Calculated properties

formula & symmetry & functional & interband imaginary permittivity ε″ at 3 eV & interband imaginary permittivity ε″ at 5 eV \\
\hline
BiZnF$_6$ & R-3 & r²SCAN & 1.1 & 0.20 \\